{"compound": "hexagonal MoMgN2", "space_group": "#194", "system": "+1% isotropic strain within the (0001) plane", "method": "PBEsol", "E(ε) − E(0) [meV atom⁻¹]": 3.752, "mean in-plane stress σ∥ (positive = tensile) [GPa]": 6.727}
{"compound": "trigonal HgCd2MgS4", "space_group": "#156", "method": "HISS+SOC", "electron effective mass m* [m_0]": 0.19}
{"compound": "double perovskite NbLa2LiO6", "method": "PBEsol", "remark": "without LO-TO splitting", "maximum zone-center phonon frequency (no LO-TO splitting) [cm-1]": 706}
{"compound": "tetragonal Co2YGe2", "space_group": "#139", "system": "+1.5% isotropic strain within the (001) plane", "method": "PBEsol", "atomic volume [Å^3/atom]": 15.5}